DFT-r2SCAN gives the (010) Cs2In2O16Te6 surface [P-1, no. 2] (Te termination above O) a calculated gap at face of 3.55 eV.

r²SCAN+rVV10 predicts that the (100) face of La3Au3Sb4 (lanthanum gold antimonide) [I-43d, no. 220] (half a layer of La2Au2 termination above 2 Sb) has a calculated gap at face of 0.00 eV.

r²SCAN+U gives the (111) surface of Bi2NiMnO6 [C2/c] (ending in O (out of Bi2O2) over Bi2O (out of Bi2O2) and O) a calculated gap at face of 1.16 eV.

DFT-r2SCAN gives the (100) CuO6Se2Sr surface [C2/c, no. 15] (O termination above Se) a calculated gap at face of 1.65 eV.

DFT-r2SCAN predicts that the (001) surface of Ag2S2O7 [P-1] (ending in O over Ag) has a calculated gap at face of 2.99 eV.

r²SCAN+rVV10 gives the (001) CsH4NO surface [P2_1/c, no. 14] (H (out of CsH2) termination above O, O, H, CsH (out of CsH2), H, N, H, 2 H, Cs, H, N, N, H, Cs, 2 H, H, N, H and CsH2) a calculated gap at face of 2.87 eV.

DFT-r2SCAN gives the (10-11) FKO6Te3 surface [R-3, no. 148] (O termination above Te2O2F) a calculated gap at face of 3.68 eV.

DFT-r2SCAN gives the (010) B2Be2CaFNaO6 surface [Cc, no. 9] (Be2O (out of Be2B2O2) termination above F, O, O, B2O (out of Be2B2O2) and O) a calculated gap at face of 4.45 eV.

DFT-r2SCAN predicts that the (010) AsMgPSi surface [Cc, no. 9] (As termination above Mg) has a calculated gap at face of 1.18 eV.

DFT-r2SCAN gives the (100) face of Sr2ZnO3 (strontium zinc oxide) [Pnma, no. 62] (Sr termination above O) a calculated gap at face of 2.46 eV.

DFT-r2SCAN gives the (11-1) CuLaSTe surface [P2_1/c, no. 14] (Te termination above Cu) a calculated gap at face of 0.68 eV.

DFT-r2SCAN predicts that the (100) FeSSb surface [P2_1/c, no. 14] (Sb termination above Fe) has a calculated gap at face of 0.00 eV.

DFT-r2SCAN predicts that the (001) α-LiNbO6W surface (Li termination above 2 O) has a calculated gap at face of 2.87 eV.

r²SCAN+U predicts that the (100) surface of Ca3MnFe2O8 [P21] (ending in 2 O over O) has a calculated gap at face of 1.22 eV.

r²SCAN+rVV10 predicts that the (10-2) surface of BiSbTe3 [P21/m] (ending in Te over BiTe, Sb and Te) has a calculated gap at face of 0.64 eV.

DFT-r2SCAN gives the (114) As2CuGa3Se2 surface [P-4m2, no. 115] (As2CuGa3Se2 termination above As2CuGa3Se2) a calculated gap at face of 0.30 eV.

DFT-r2SCAN gives the (010) marcasite-type RuTe2 surface (Te termination above Ru) a calculated gap at face of 0.00 eV.

DFT-r2SCAN gives the (101) face of TaVO5 (tantalum vanadium oxide) [Pnma, no. 62] (O termination above 2 O and V) a calculated gap at face of 0.45 eV.

r²SCAN+rVV10 predicts that the (010) face of InGaS3 (indium gallium sulfide) [Cmc2_1, no. 36] (S termination above S and Ga) has a calculated gap at face of 2.25 eV.

DFT-r2SCAN predicts that the (10-11) face of ScCrN2 (scandium chromium nitride) [R-3m, no. 166] (half a layer of Sc termination above N) has a calculated gap at face of 0.93 eV.

r²SCAN+U predicts that the (110) surface of MoSi2O6 [C2/c] (ending in O over MoO) has a calculated gap at face of 1.45 eV.

r²SCAN+rVV10 predicts that the (101) BF7Sn2 surface [Pnma, no. 62] (2 F termination above B) has a calculated gap at face of 4.47 eV.

r²SCAN+rVV10 gives the (100) face of RbBaTaS4 (rubidium barium tantalum sulfide) [Pnma, no. 62] (S (out of BaS) termination above Ba) a calculated gap at face of 2.63 eV.

DFT-r2SCAN gives the (001) face of Mg4VN4 (magnesium vanadium nitride) [P-1, no. 2] (half a layer of Mg termination above N) a calculated gap at face of 0.11 eV.